Simulation summary

With DD-PBE0 on HSE06 geometries, we obtain for a Co atom occupying a Ga lattice site (Co(Ga)) in GaN (charge +1, spin 5/2, about C3v symmetry, nucleus: Ga with 4 N at 1.93 to 1.99 Å, 3.19 Å from the atom with the most spin, mean of 3 alike) a ⁶⁹Ga quadrupole coupling constant of 14.9 MHz and a spin-up minus spin-down electron count in the atom's Voronoi cell of 0.011 electrons. With r2SCAN+rVV10, we obtain for a Ga atom (in Cl2Ga; bonded to 2 Cl, and to Ta of the surface) of reacted GaCl3 (split into Cl2Ga (on Ta) and Cl (on Ta)) on clean cubic TaN(100) in a distorted geometry (adsorbed at an areal density of 0.65/nm²) (remark: the thin slab distorts; the surface is metastable, as it has a lower form; other products may be lower) a shortest Ga-Cl bond distance of 2.52 Å, a d_max(Ga–Cl) of 2.58 Å, a Ga–Ta bond length to the surface of 2.78 Å and a vertical position with respect to the top non-H surface atom prior to adsorption of 1.9 Å. Calculations on the second intermediate in the aqueous cleavage of the Ge-Si bond of GeH(OH)2-SiH3 (a cluster model of SiGe) by OH⁻ with N(CH3)4⁺ (3 further explicit waters, etchant at 1 mol/L, its parts already together, associative path; at this point: with the bond broken and a new group on the center) with B3LYP-D4/C-PCM yield a length of the Ge–Si bond to the leaving group of 5.901 Å. With DFT-PBEsol, we obtain for randomly distributed substitutional V on Mo sites in Mo (space group Im3̄m) (6.0 for every 100 atomic sites of the perfect crystal) a root-mean-square displacement of atoms from their ideal lattice positions of 0.02 Å and an ε_max, largest principal strain against the volume-matched perfect crystal, in any cell, ±2 pp of 0.1 %. Calculations on the complex formed by a Hf atom occupying a Si lattice site and a B atom occupying a Si lattice site (Hf(Si)–B(Si)) in β-N₄Si₃ (charge 0, spin 1/2, about Cs symmetry, nucleus: Si with 4 N at 1.73 to 1.75 Å, 3.31 Å from the atom with the most spin, mean of 2 alike) with DD-PBE0 on HSE06 geometries (remark: the isotropic part lacks core polarization) yield a ²⁹Si isotropic hyperfine coupling constant of 3.60 MHz and an anisotropic ²⁹Si hyperfine constant b (A∥ = a + 2b) of -0.43 MHz. Calculations on an O vacancy with added H and F near the interface of monoclinic HfO2(001) on amorphous SiO2 (0.7 Å into the monoclinic HfO2 from interface 1) with DFT-HSE06 (remark: one site in one model; this method missed its lab check) yield an a_iso (177Hf, atom with the most spin, q = +1) of -23.8 MHz. With rev-vdW-DF2, we obtain for SiH₂Br* → SiHBr* + H* on Si-terminated HfSi(210) (b < c < a) (remark: this method missed its lab check) a reaction barrier measured from the adsorbed reactant of 0.37 eV. With r2SCAN+rVV10, we obtain for a short-circuited IrO₂(100)/Hf₀.₅Zr₀.₅O₂(001)/IrO₂(100) capacitor with a polar Pca2_1 film and O-terminated electrodes (8 cation planes thick, ordered alloy, rutile IrO2 strained to fit the film, abrupt single-domain model, polarization counted from cubic fluorite, with 1/2 O added and 1/2 H added for each outermost cation at its top interface, polarized toward the top interface, planes counted from the interface that the polarization points away from) (remark: not checked against measurements) a N(EF) in cation plane 1 of 0.060 per eV per cation, a N(EF) in cation plane 2 of 0.0044 per eV per cation, a N(EF) in cation plane 3 of 0.00052 per eV per cation, a N(EF) in cation plane 4 of 3.6e-05 per eV per cation, a N(EF) in cation plane 5 of 2.3e-05 per eV per cation and a N(EF) in cation plane 6 of 0.00014 per eV per cation.